Within DFT-r2SCAN, tetragonal Ir₃Hf₂Y (space group #123) is found to have a calculated VBM–CBM gap of 0.00 eV.
hexagonal TmHCl₂ (space group #194) (permittivity: PBEsol) was studied in an optimally tuned hybrid with PBEsol's permittivity (remark: 4f levels left out), where its calculated VBM–CBM gap equals 6.61 eV.
Within an optimally tuned hybrid with spin-orbit coupling, hexagonal RbPF₆ (space group #194) is found to have a calculated VBM–CBM gap of 14.34 eV.
rhombohedral LuNaO₂ (space group #166) was studied in DFT-HSE06, where its calculated VBM–CBM gap equals 5.58 eV.
Within DFT-HSE06, Si (space group Ia-3) is found to have a calculated VBM–CBM gap of 0.00 eV. When it is measured, the band gap is 0.03 eV (BC8, direct).
Within DFT-HSE06, rhombohedral Cu₃TlS₂ (space group #166) is found to have a calculated VBM–CBM gap of 1.23 eV.
trigonal AlGeSbO₆ (space group #149) was studied in DFT-HSE06, where its calculated VBM–CBM gap equals 3.36 eV.
Within DFT-r2SCAN, monoclinic Fe₃Ni₃O₈ (space group #12) is found to have a calculated VBM–CBM gap of 0.26 eV.
Within r2SCAN+U, monoclinic Fe₆Na₃O₁₀ (space group #15) is found to have a calculated VBM–CBM gap of 1.38 eV.
Cs3LiPb4 (space group Cmcm) was studied in DFT-HSE06, where its calculated VBM–CBM gap equals 0.91 eV.
tetragonal PbF₄ (space group #139) was studied in DFT-HSE06, where its calculated VBM–CBM gap equals 4.20 eV.
orthorhombic NbCs₂ClF₆ (space group #42) was studied in DFT-HSE06, where its calculated VBM–CBM gap equals 4.87 eV.
cubic SnPtPrLi (space group #216) was studied in DFT-HSE06 (remark: 4f levels left out), where its calculated VBM–CBM gap equals 0.94 eV.
tetragonal Ca₂Cl₃F (space group #132) was studied in DD-r2SCANH, where its calculated VBM–CBM gap equals 7.20 eV.
Within DFT-r2SCAN, tetragonal CuMnCa₂Si₂ (space group #115) is found to have a calculated VBM–CBM gap of 0.00 eV.
KAg2MoF6 (space group Fm-3m) was studied in r2SCAN+U, where its calculated VBM–CBM gap equals 0.00 eV.
TiNaSi₂O₆ pyroxene (space group #15) was studied in r2SCAN+U, where its calculated VBM–CBM gap equals 1.88 eV.
Within DD-r2SCANH with spin-orbit coupling, rhombohedral SrMgC₂O₆ (space group #167) is found to have a calculated VBM–CBM gap of 9.78 eV.
Within DFT-HSE06, tetragonal ZrCaAsN (space group #129) is found to have a calculated VBM–CBM gap of 0.39 eV.
TlAgS (space group Pnma) was studied in DFT-HSE06, where its calculated VBM–CBM gap equals 1.07 eV.
Within G0W0 with spin-orbit coupling, Rb3Hg2F7 (space group I4/mmm) is found to have a calculated VBM–CBM gap of 4.02 eV.
Within DD-r2SCANH with spin-orbit coupling, tetragonal ScLuLi₂O₄ (space group #119) is found to have a calculated VBM–CBM gap of 7.11 eV.
monoclinic BaBO₂Cl (space group #4) was studied in DFT-r2SCAN, where its calculated VBM–CBM gap equals 6.00 eV.
Within DFT-HSE06, hexagonal Al₃BP₄ (space group #186) is found to have a calculated VBM–CBM gap of 1.71 eV.